Calculated properties

DFT-HSE06 predicts that Sb(Si)-N(i) in diamond cubic elemental silicon in Fd-3m, cubic (charge +1, spin 1/2, about Cs symmetry, nucleus: Si with 4 Si at 2.36 to 2.37 Å, 9.54 Å from the atom with the most spin) (remark: sensitive to the k-mesh) has a site spin magnetisation (Voronoi-cell integration) of 0.011 electrons, an integrated s spin density inside the atomic PAW sphere of 0.001 electrons and an atomic p spin population ρ_p (PAW sphere) of 0.003 electrons.

HSE06 on r2SCAN geometries predicts that amorphous SiO2 (densified) containing one interstitial Al atom (averaged over the lowest-energy site in each cell) (remark: not checked against measurements; the glass is a bond-switching model) has a (3+/+) thermodynamic transition level above the valence band edge of 2.77 eV and a (+/0) thermodynamic transition level above the valence band edge of 5.28 eV.

RPBE on rescaled r2SCAN geometries predicts that F at a vacancy trap site in cubic metallic silver in Fm-3m, cubic (equilibrated vacancies, P_HF = P_H2 = 1 bar, provided no compound phase forms) (remark: not checked against measurements; it has a very soft mode at the vacancy, so its vibrations are rough) has a log₁₀ solubility of F (F/host atomic ratio) at 100 °C of -19.1, a log₁₀ solubility of F (F/host atomic ratio) at 400 °C of -11.4 and a log₁₀ solubility of F (F/host atomic ratio) at 800 °C of -7.7.

r2SCAN+rVV10//rev-vdW-DF2 gives an adlayer of NH on Al-terminated θ-CuAl2(001) (1.46 nm² cell) (remark: not checked against measurements) a mean energy of formation per adsorbate from NH3(g) and H2(g) at 0.7 per nm² of -1.44 eV, a mean energy of formation per adsorbate from NH3(g) and H2(g) at 2.7 per nm² of -1.60 eV and a mean energy of formation per adsorbate from NH3(g) and H2(g) at 5.5 per nm² of -1.63 eV.

PBEsol on r2SCAN+rVV10 geometries predicts that perovskite GdScO3 ((001) film at +1% biaxial strain, space group P21/m, pseudocubic axes a ≤ b) (remark: not checked against measurements) has a mean Born dynamical charge of oxygen in the a direction of -2.70 e, a ⟨Z*_bb⟩ of O of -2.48 e and an average Born effective charge of O along the c axis of -2.72 e.

r2SCAN+rVV10//rev-vdW-DF2 gives an overlayer of zirconium adatoms on the ZrSi2(021) slab terminated by Si (bulk axes c < a < b) (0.92 nm² surface supercell) (remark: not checked against measurements; may include the slab's own magnetism) a mean formation energy per adsorbate under Zr-rich conditions (μ_Zr of the bulk solid) at 9.8 nm⁻² of -0.37 eV.

r2SCAN+rVV10 on rev-vdW-DF2 geometries gives an ordered monolayer of the thiol C4H10S (R-SH → RS* + ½ H2, R = butyl) on bare Cu(111) (4.55 molecules per nm², 1 per cell) (remark: not checked against measurements) a substrate work function before coating of 4.94 eV.

harmonic transition-state theory on rev-vdW-DF2 gives the conversion of adsorbed C2H5 and adsorbed oxygen into adsorbed C2H4 and adsorbed OH on Co(0001) (remark: this method missed its lab check on barriers) a 200 °C forward rate constant per site at unit coverages, log10(k/s⁻¹) of 4.5, a 300 °C forward rate constant per site at unit coverages, log10(k/s⁻¹) of 6.0, a 400 °C forward rate constant per site at unit coverages, log10(k/s⁻¹) of 7.0 and a log₁₀(k_−1/s⁻¹), reverse step, per site with θ = 1 for each reacting adsorbate, T = 300 °C of 5.5.